{"formula": "ζ-Ta4C3", "sg": "R-3m", "case": "(10-14) surface", "xc": "DFT-r2SCAN", "specific surface energy [J/m2]": 2.74}
{"formula": "CoPtSn4", "sg": "P4/mmm", "case": "(112) surface, no spin", "xc": "DFT-r2SCAN", "specific surface energy [J/m2]": 0.85}
{"formula": "monoclinic Dy2Te4O11", "sg": "C2/c, No. 15", "case": "(201) face", "xc": "DFT-r2SCAN", "specific surface energy [J/m2]": 0.49}
{"formula": "orthorhombic CaCuGa4", "sg": "Cmcm, No. 63", "case": "(112) face", "xc": "DFT-r2SCAN", "specific surface energy [J/m2]": 0.82}
{"formula": "K3Ta(O2)4", "sg": "I-42m", "case": "(213) surface", "xc": "DFT-r2SCAN", "remark": "may be polar", "specific surface energy [J/m2]": 0.45}
{"formula": "orthorhombic Ag2SbSe3", "sg": "Pnma, No. 62", "case": "(013) face", "xc": "r2SCAN+rVV10", "specific surface energy [J/m2]": 0.51}
{"formula": "Cs6PbSe4", "sg": "P63mc", "case": "(11-20) surface", "xc": "r2SCAN+rVV10", "specific surface energy [J/m2]": 0.27}
{"formula": "rhombohedral Zn3Al2SeS5", "sg": "R3, No. 146", "case": "(11-20) face", "xc": "r2SCAN+rVV10", "specific surface energy [J/m2]": 0.72}
{"formula": "orthorhombic Mn3Fe13", "sg": "Amm2, No. 38", "case": "(120) face", "xc": "DFT-r2SCAN", "specific surface energy [J/m2]": 2.23}
{"formula": "In4SnTe7", "sg": "Pmn21", "case": "(110) surface", "xc": "r2SCAN+rVV10", "remark": "perhaps lowered by a distortion", "specific surface energy [J/m2]": 0.37}
{"formula": "hexagonal Ti10Ga3As3", "sg": "P-62m, No. 189", "case": "(10-10) face", "xc": "DFT-r2SCAN", "specific surface energy [J/m2]": 1.88}
{"formula": "B3 calcium monotelluride", "case": "(110) face", "xc": "r2SCAN+rVV10", "specific surface energy [J/m2]": 0.46}